First-principles data

RhTe$_{6}$I$_{3}$ [R$\bar{3}$c, no. 167], point defect Ni$_\text{Rh}$, 1 in 4 by vdW-DF-C09 -> total spin magnetic moment of the cell 1 Bohr magnetons, largest atomic spin magnetic moment 0.471 Bohr magnetons
alpha-zinc orthovanadate, point defect Cu$_\text{Zn}$ (site 1 of 2), 1 in 6 by r²SCAN -> total spin magnetic moment of the cell 1 Bohr magnetons, largest atomic spin magnetic moment 0.679 Bohr magnetons
Ba$_{2}$RuO$_{2}$Se$_{2}$ [C2/m, no. 12], point defect As$_\text{Se}$, 12.5% As by HSE06 -> total spin magnetic moment of the cell 7 Bohr magnetons, largest atomic spin magnetic moment 1.597 Bohr magnetons
awaruite (Ni$_{3}$Fe), point defect Mg$_\text{Ni}$, 1 in 24 by PBEsol (remark: doubtful) -> total spin magnetic moment of the cell 37.37 Bohr magnetons
AlBNP [R3m, no. 160], point defect Va$_\text{B}^{0}$, 64-atom cell by TASK (remark: doubtful: the moment doesn't fit the electron count, so bands are partly filled on this k-mesh) -> total spin magnetic moment of the cell 0.780 Bohr magnetons, largest atomic spin magnetic moment 0.108 Bohr magnetons
K$_{2}$Ag$_{2}$TiS$_{4}$ [C222, no. 21], point defect Ag$_\text{Ti}^{0}$, 36-atom cell by r²SCAN -> total spin magnetic moment of the cell 3 Bohr magnetons, largest atomic spin magnetic moment 0.377 Bohr magnetons
ZnBi$_{2}$F$_{12}$, point defect Va$_\text{F}^{0}$ (site 3 of 6) in a sheet, 30-atom cell by PBEsol (remark: doubtful) -> total spin magnetic moment of the cell 0.500 Bohr magnetons, largest atomic spin magnetic moment 0.098 Bohr magnetons
chalcopyrite CuBSe2 [I-42d], Cr substituting for B, 1 in 10 by r2SCAN+rVV10 -> total spin magnetic moment of the cell 3 Bohr magnetons, largest atomic spin magnetic moment 3.149 Bohr magnetons
Ca$_{2}$MnSnSe$_{4}$ [P2/m, no. 10], point defect Va$_\text{Mn}^{0}$, 32-atom cell by r²SCAN -> total spin magnetic moment of the cell 13 Bohr magnetons, largest atomic spin magnetic moment 4.604 Bohr magnetons
BiSbOS$_{2}$ [P4/nmm, no. 129], point defect P$_\text{S}$ (1-fold site), 25% P by LDA (remark: doubtful) -> total spin magnetic moment of the cell 0.002 Bohr magnetons, largest atomic spin magnetic moment 0.001 Bohr magnetons
Sr3VN3 [Cmcm], neutral Sr vacancy (site 2 of 2), 28-atom cell by GAM -> total spin magnetic moment of the cell 2 Bohr magnetons, largest atomic spin magnetic moment 0.611 Bohr magnetons
Rb$_{2}$CuF$_{5}$ [P4/mmm, no. 123], point defect Va$_\text{F}^{0}$ (5-fold site), 32-atom cell by EV93 -> total spin magnetic moment of the cell 0.993 Bohr magnetons, largest atomic spin magnetic moment 0.990 Bohr magnetons
Fr$_{3}$K$_{2}$AgSb$_{2}$ [R$\bar{3}$m, no. 166], point defect Sb$_\text{Ag}^{0}$, 32-atom cell by r²SCAN -> total spin magnetic moment of the cell 2 Bohr magnetons, largest atomic spin magnetic moment 0.245 Bohr magnetons
hexagonal gadolinia [P$\bar{3}$m1, no. 164], point defect Sc$_\text{Gd}$, 1 in 12 by PBEsol -> total spin magnetic moment of the cell 77 Bohr magnetons, largest atomic spin magnetic moment 6.782 Bohr magnetons
KRhO$_{2}$ [R$\bar{3}$m, no. 166], point defect N$_\text{O}$, 7.14% N by r²SCAN -> total spin magnetic moment of the cell 0.999 Bohr magnetons, largest atomic spin magnetic moment 0.289 Bohr magnetons
chalcopyrite copper gallium disulfide, point defect Sb$_\text{S}$, 1 in 16 by rMS-RPBEl (remark: doubtful) -> total spin magnetic moment of the cell 0.109 Bohr magnetons, largest atomic spin magnetic moment 0.021 Bohr magnetons
ZnCd$_{3}$Se$_{4}$ [P$\bar{4}$3m, no. 215], zinc-site vanadium, 1 in 4 by r²SCAN -> total spin magnetic moment of the cell 2.928 Bohr magnetons, largest atomic spin magnetic moment 2.467 Bohr magnetons
CZTSe (Cu$_{2}$ZnSnSe$_{4}$) [I$\bar{4}$2m, no. 121], point defect Li$_\text{Sn}$, 1 in 4 by GAM (remark: doubtful: the moment doesn't fit the electron count, so bands are partly filled on this k-mesh) -> total spin magnetic moment of the cell 0.654 Bohr magnetons, largest atomic spin magnetic moment 0.042 Bohr magnetons
HfSnS4 [P3m1], La substituting for Hf (site 1 of 2), 1 in 6 by vdW-DF-cx (remark: doubtful) -> total spin magnetic moment of the cell 0.375 Bohr magnetons, largest atomic spin magnetic moment 0.091 Bohr magnetons
NaLiZnO$_{2}$ [C2/m, no. 12], point defect Co$_\text{Li}$, 1 in 6 by LDA+U -> total spin magnetic moment of the cell 2.074 Bohr magnetons, largest atomic spin magnetic moment 2.218 Bohr magnetons
H6AsNO4 [I-42d], S substituting for N, 1 in 4 by DD-r2SCANH -> total spin magnetic moment of the cell 1 Bohr magnetons
LiYPo2 [R-3m], neutral Y vacancy, 28-atom cell by AM05 (remark: doubtful) -> total spin magnetic moment of the cell 0.014 Bohr magnetons, largest atomic spin magnetic moment 0.002 Bohr magnetons
Al$_{3}$B$_{2}$N$_{5}$ [R3m, no. 160], point defect Va$_\text{N}^{0}$ (site 2 of 5), 40-atom cell by rMS-RPBEl (remark: doubtful) -> total spin magnetic moment of the cell 0.126 Bohr magnetons, largest atomic spin magnetic moment 0.018 Bohr magnetons
Ba$_{2}$V$_{3}$O$_{9}$ [P2$_{1}$, no. 4], point defect Rh$_\text{V}$ (site 2 of 3), 1 in 6 by r2SCAN+D3(BJ)-ATM -> total spin magnetic moment of the cell 2 Bohr magnetons, largest atomic spin magnetic moment 0.694 Bohr magnetons